First-principles data

We ran PBEsol on HSE06 geometries on the model's 73 C atoms bonded to four Si in the 4H-SiC in a stack of SiO2 on 4H-SiC(11-20) (remark: atoms' shifts narrowly missed their lab check; one small model of the interface) and found that its mean initial-state C 1s binding-energy shift (relative to the mean line inside the 4H-SiC) is -0.02 eV, its lowest initial-state C 1s binding-energy shift (relative to the mean line inside the 4H-SiC) is -0.41 eV and its highest initial-state C 1s binding-energy shift (relative to the mean line inside the 4H-SiC) is 0.47 eV.